Computed values

r2SCAN+SOC gives MgAuCu2 (space group P4/mmm) an average DOS within approximately ±0.4 eV of the Fermi level of 0.309 states/eV per atom.